DFT results

Task: estimate the DFT (r2SCAN) result for Na2Mg2Zr6Al2N3 [P-3m1].
Answer: density 4.26 g/cc, decomposition energy ΔEd (compound minus competing phases) 78 meV per atom, cohesive energy 4.97 eV atom⁻¹ and total DOS at the Fermi energy 0.34 per eV per atom

Q: What does DFT (r2SCAN) give for Ta4Hg2GaC2 [P63/mmc]?
A: The formation energy per atom is -0.41 eV atom⁻¹.

Task: estimate the the study of adsorption in HSE06+D4 (starting from r²SCAN's structures) result for the FeAlO3(0001) surface [R-3] (slab: large).
Answer: energy of adsorption of OH from the D4-corrected HSE06 hybrid functional 1.22 eV

Q: What does DFT (r2SCAN) give for Ba3Ta4O12 [P4/mmm]?
A: The formation energy per atom is -3.19 eV atom⁻¹.

Q: What does DFT (r2SCAN) give for Heusler Ru2TiSn [Fm-3m]?
A: The density is 10.02 g/cc, the decomposition energy ΔEd (compound minus competing phases) is -137 meV per atom and the cohesive energy is 5.78 eV atom⁻¹.

Q: What does r²SCAN+rVV10 give for ScInSe2 [R-3m]?
A: The theoretical band-gap energy is 0.24 eV.

Q: What does r²SCAN+rVV10 give for CsTmZrSe4 [P-1]?
A: The shear modulus of elasticity is 16 GPa and the Young's modulus is 41 GPa.

Task: estimate the DFT (r2SCAN) result for V3S [P42/nbc] (remark: with most of the surface rearranged).
Answer: elongation of the Wulff polyhedron 1.15, Wulff shape flatness 1, Wulff area fraction of the main facet family 48 %, mean surface energy of the equilibrium morphology 1.97 J m⁻², energy of formation for a particle 5 nanometres in size -0.429 eV atom⁻¹ and sphericity of the Wulff shape 0.92

Task: estimate the DFT (r2SCAN) result for NbGaGe [Cmcm].
Answer: atomic volume 16.3 Å³/atom

Q: What does DFT (r2SCAN) give for AgInSnSe2S2 [Imma]?
A: The theoretical Eg (direct) is 0.70 eV.

Task: estimate the DFT (r2SCAN) result for LuThGe2 [Cmcm].
Answer: density 9.20 g/cc, decomposition energy ΔEd (compound minus competing phases) 34 meV per atom, cohesive energy 5.35 eV atom⁻¹ and total DOS at the Fermi energy 0.36 per eV per atom

Q: What does an optimally tuned hybrid with spin-orbit coupling give for Li2Mg3ZrO6 [C2/m]?
A: The theoretical band-gap energy is 7.60 eV.